First-principles data

According to PBE, monoclinic manganous chloride (MnCl₂) (C2/m) has a magnetic moment of 0.00 μB/atom.

At the PBE level, monoclinic CrTi₂ZrN₄ (P2/m) shows a magnetic moment of 0.18 μB/atom.